Computed values

Formula  Space group  Case  Theory  Density of states within about 0.4 eV of the Fermi level [states/eV per atom]
HfZrGa₂Sn₄  #67  (2,2) superlattice  r2SCAN  0.567